{"compound": "pristine Mo(110)", "system": "reaction ZnEt2 → ZnEt* + Et* (ZnEt2 = diethylzinc) at a full inhibitor layer of (dimethylamino)trimethylsilane (bound by SiMe3(NMe2) → SiC5H14N* + ½ H2; 2.0 per nm²), less one molecule per cell,, 1.54 nm² surface unit cell", "method": "r2SCAN+rVV10", "remark": "not checked against measurements; from a constrained structure, not a true saddle", "transition-state energy (relative to the separated reactants) [eV]": -2.17, "shift of the transition-state energy by the inhibitor (inhibited less uninhibited surface, each at its best site) [eV]": -0.16}
{"compound": "a-WO3 with 4.1 OH/nm² (W native oxide model)", "system": "reaction C2H3O2* + H2O → AcOH + OH* at a full inhibitor layer of acetic acid (bound by AcOH + OH* → C2H3O2* + H2O; 3.4 per nm²), 1.46 nm² surface unit cell", "method": "HSE06-D3(BJ)//r2SCAN+rVV10", "remark": "r2SCAN+rVV10 missed its lab check on layers' densities and losses; a higher saddle may lie on the way; one patch of a glass that a learned potential made", "transition-state energy (relative to the separated reactants) [eV]": 0.95}
{"compound": "pristine Ru(0001)", "system": "reaction HfCp(NMe2)3 → C11H22HfN3* + H* (by C-H scission; HfCp(NMe2)3 = (cyclopentadienyl)tris(dimethylamido)hafnium) at a full inhibitor layer of 1,2,4-triazole (bound by triazole → C2H3N3*; 3.8 per nm²), less one molecule per cell,, 1.57 nm² surface unit cell", "method": "rev-vdW-DF2//r2SCAN+rVV10", "remark": "not checked against measurements", "transition-state energy (relative to the separated reactants) [eV]": -0.11, "activation barrier (from the adsorbed state) [eV]": 0.93, "shift of the transition-state energy by the inhibitor (inhibited less uninhibited surface, each at its best site) [eV]": 2.22, "reaction energy (from the separated reactants to the adsorbed products) [eV]": -0.97}
{"compound": "pristine Cu(111)", "system": "reaction CoCp2 → C10H9Co* + H* (by C-H scission; CoCp2 = bis(cyclopentadienyl)cobalt) at a full inhibitor layer of aniline (bound by aniline → C6H6N* + ½ H2; 5.4 per nm²), 1.48 nm² surface unit cell", "method": "r2SCAN+rVV10", "remark": "not checked against measurements; a structure isn't fully relaxed; a surface atom is drawn up, over an unknown barrier; from a constrained structure, not a true saddle", "transition-state energy (relative to the separated reactants) [eV]": 2.48, "activation barrier (from the adsorbed state) [eV]": 3.07, "shift of the transition-state energy by the inhibitor (inhibited less uninhibited surface, each at its best site) [eV]": 2.61}
{"compound": "amorphous SiO2 with 4.1 OH per nm²", "system": "reaction O-[C3H9Si]* + Ru(acac)2(CO)2 → O-Ru(acac)(CO)2* + [C3H9Si]acac (Ru(acac)2(CO)2 = bis(acetylacetonato)dicarbonylruthenium) at a full inhibitor layer of (dimethylamino)trimethylsilane (bound by SiMe3(NMe2) + H* → SiC3H9* + C2H7N; 2.8 per nm²), less one molecule per cell,, 1.45 nm² cell", "method": "optB88-vdW//r2SCAN+rVV10", "remark": "not checked against measurements; a higher saddle may lie on the way; one patch of a glass that a learned potential made; the slab has a lower form", "transition-state energy (relative to the separated reactants) [eV]": 2.00}
{"compound": "amorphous HfO2 surface with an OH density of 6.7 nm⁻²", "system": "reaction O-H* + HfI4 → O-HfI3* + HI at a full inhibitor layer of trimethoxy(propyl)silane (bound by Si(nPr)(OMe)3 + H* → SiC5H13O2* + CH4O; 2.5 per nm²), 1.19 nm² surface unit cell", "method": "r2SCAN+rVV10", "remark": "not checked against measurements; an unconfirmed saddle; one patch of a glass that a learned potential made", "transition-state energy (relative to the separated reactants) [eV]": 0.24, "activation barrier (from the adsorbed state) [eV]": 0.78, "shift of the transition-state energy by the inhibitor (inhibited less uninhibited surface, each at its best site) [eV]": 2.38}
{"compound": "amorphous SiO2 with one OH group to six Si (modelled as Si36O75H6)", "system": "reaction Si-O + HF → Si-F + H-O of one molecule with one Si-O bond, at one 1.61 Å bond picked as typical, with the attacked Si bonded to 4 O, and the leaving O to 2 Si at an angle of 156° to the bond", "method": "r2SCAN+rVV10", "remark": "barely checked against measurements; the glass is a bond-switching model; probably about 0.2 eV too low, to judge by coupled cluster on molecules; the attacked bond doesn't fully break", "transition-state energy (relative to the free gas and the empty glass) [eV]": 1.00, "activation barrier (from the molecule's lowest state beside the bond) [eV]": 1.25}
{"compound": "amorphous Si28B6P4O75 (BPSG, 3 B : 2 P : 14 Si)", "system": "reaction P=O + H2O → P(OH)-OH of one molecule with one P=O bond, lowest-lying among such bonds considered", "method": "rev-vdW-DF2 on r2SCAN+rVV10 geometries", "remark": "barely checked against measurements; the glass is a bond-switching model; probably about 0.2 eV too low, to judge by coupled cluster on molecules; a higher saddle may lie on the way", "transition-state energy (relative to the free gas and the empty glass) [eV]": 0.49}
{"compound": "amorphous Al2O3 with 7.2 OH per nm²", "system": "reaction O-H* + Mo(MeCp)(CO)2(NO) → O-Mo(CO)2(NO)* + MeCpH (Mo(MeCp)(CO)2(NO) = dicarbonyl(methylcyclopentadienyl)(nitrosyl)molybdenum) at a full inhibitor layer of bis(dimethylamino)dimethylsilane (bound by SiMe2(NMe2)2 + H* → SiC4H12N* + C2H7N; 1.8 per nm²), 1.11 nm² cell", "method": "rev-vdW-DF2//r2SCAN+rVV10", "remark": "not checked against measurements; an unconfirmed saddle; one patch of a glass that a learned potential made; the slab has a lower form", "transition-state energy (relative to the separated reactants) [eV]": 1.84, "activation barrier (from the adsorbed state) [eV]": 2.38, "shift of the transition-state energy by the inhibitor (inhibited less uninhibited surface, each at its best site) [eV]": 1.54}
{"compound": "Hf2Si2O5N2 glass", "system": "reaction Si-N + NH3 → Si-NH2 + H-N of one molecule with one Si-N bond, a single 1.72 Å bond taken as typical, Si under attack has 2 Si–O and 2 Si–N bonds, leaving N bridges 3 Si with angles of 109° and 128° to the attacked bond", "method": "r2SCAN+rVV10", "remark": "barely checked against measurements; a learned potential made the glass; other bonds change too; probably about 0.2 eV too low, to judge by coupled cluster on molecules; the search is unsure in glasses with a metal; the attacked bond doesn't fully break", "transition-state energy (relative to the free gas and the empty glass) [eV]": 2.10, "activation barrier (from the molecule's lowest state beside the bond) [eV]": 1.84}
{"compound": "amorphous Si3N4 film surface with NH2 and NH site densities of 4.3 and 4.3 nm⁻², respectively", "system": "reaction [C5H7O2]* + MoCl5 → Cl* + [C5H7O2]MoCl4 at a full inhibitor layer of acetylacetone (enol) (bound by Hacac + NH2* → C5H7O2* + NH3; 3.4 per nm²), 1.16 nm² surface unit cell", "method": "rev-vdW-DF2//r2SCAN+rVV10", "remark": "not checked against measurements; a higher saddle may lie on the way; from a constrained structure, not a true saddle; its edge-sharing tetrahedra may be unusually reactive; one patch of a glass that a learned potential made; the slab has a lower form", "transition-state energy (relative to the separated reactants) [eV]": 2.62, "activation barrier (from the adsorbed state) [eV]": 3.96}
{"compound": "amorphous TiO2", "system": "reaction Ti-O + H2 → Ti-H + H-O of one molecule with one Ti-O bond, at one 1.92 Å bond picked as typical, with the attacked Ti bonded to 6 O, and the leaving O to 3 Ti at angles of 97° and 155° to the bond", "method": "PBE0-D3(BJ) on r2SCAN+rVV10 geometries", "remark": "barely checked against measurements; a learned potential made the glass; other bonds change too; probably about 0.2 eV too low, to judge by coupled cluster on molecules; the search is unsure in glasses with a metal; reducing the cations instead may be far more favourable; the attacked bond doesn't fully break", "transition-state energy (relative to the free gas and the empty glass) [eV]": 1.82, "activation barrier (from the molecule's lowest state beside the bond) [eV]": 1.16}